DFT results

## CaY3Fe (space group Pm-3m)
DFT-r2SCAN results
Ca magnetic moment: 0.05 Bohr magnetons
Y magnetic moment: 0.16 Bohr magnetons
Fe magnetic moment: -1.55 Bohr magnetons

## CrRhTaO6 (space group P42nm)
r2SCAN+U results
Cr magnetic moment: 2.25 Bohr magnetons
Rh magnetic moment: -0.35 Bohr magnetons

## CsK2VF6 (space group P21/c)
r2SCAN+U results
V magnetic moment: 1.54 Bohr magnetons

## CsBiVCl6 (space group P312)
r2SCAN+U+rVV10 results
V magnetic moment: 2.51 Bohr magnetons

## La2Fe5Co12 (space group R-3m)
DFT-r2SCAN results
La magnetic moment: -0.32 Bohr magnetons

## V4CoRh4 (space group I4/mmm)
DFT-r2SCAN results
V magnetic moment: 0.59 Bohr magnetons
Co magnetic moment: -1.38 Bohr magnetons
Rh magnetic moment: -0.04 Bohr magnetons

## ZrFeNi4 (space group F-43m)
DFT-r2SCAN results
Zr magnetic moment: -0.20 Bohr magnetons
Fe magnetic moment: 3.24 Bohr magnetons
Ni magnetic moment: 0.43 Bohr magnetons

## Mn2CrAl (space group Fm-3m)
DFT-r2SCAN results
Mn magnetic moment: 3.73 Bohr magnetons
Cr magnetic moment: -3.02 Bohr magnetons

## Ni7Au (space group Fm-3m)
DFT-r2SCAN results
Au magnetic moment: 0.12 Bohr magnetons

## Y2ScPd (space group P4/mmm)
DFT-r2SCAN results
Y magnetic moment: 0.16 Bohr magnetons
Sc magnetic moment: 0.80 Bohr magnetons

## Na2NpPuCl8 (space group P2/m)
r2SCAN+U results
Np magnetic moment: -3.68 Bohr magnetons
Pu magnetic moment: 4.70 Bohr magnetons

## Co2Ni7 (space group P-31m)
DFT-r2SCAN results
Co magnetic moment: 1.99 Bohr magnetons